DFT results

At the derived from HSE06, and from a hydrogen-like model (on r2SCAN+rVV10's band mass), and from the study of a defect (r2SCAN+rVV10, against HSE06's band edges) level, silicon incorporated on the gallium sublattice in gallium(III) telluride [C222<sub>1</sub>, #20] shows a formation energy ΔE<sub>f</sub> of the ionised Si impurity at E<sub>F</sub> = E<sub>C</sub> of 1.04 eV.